{"compound": "ordered Hf0.5Zr0.5N", "space_group": "P3m1", "method": "PBE", "relative energy taking the P-6m2 atomic ordering with 17% unlike-species pairs as zero [meV atom⁻¹]": -0.862}